Simulation summary

Within harmonic transition-state theory on optB88-vdW//rev-vdW-DF2, the ligand detachment step on Mo(321) (Mo(CH3C(CH2)(CH3)N)((CH3)3CN)* → CH3C(CH2)(CH3)N* + Mo((CH3)3CN)*) (remark: the same calculation in rev-vdW-DF2 missed its lab check on barriers) is found to have a log10 kf(200 °C) in s⁻¹ of -2.5, a log10 kf(300 °C) in s⁻¹ of 0.2, a log10 kf(400 °C) in s⁻¹ of 2.1 and a log10 of the reverse rate constant in s⁻¹ at 300 °C, per site at unit coverages of 2.4.
the H-transfer step from adsorbed CNH2 to the Ru(10-15) surface, CNH2* → CNH* + H* was studied in harmonic transition-state theory on r2SCAN+rVV10//rev-vdW-DF2 (remark: the same calculation in rev-vdW-DF2 missed its lab check on barriers), where its log10 kf(200 °C) in s⁻¹ equals 5.9, its log10 kf(300 °C) in s⁻¹ equals 7.1, its log10 kf(400 °C) in s⁻¹ equals 8.0 and its log10 of the reverse rate constant in s⁻¹ at 300 °C, per site at unit coverages equals -1.0.